Computed values

NbW3C4 [Fmm2]
functional: HSE12
theoretical band gap: 0.0 eV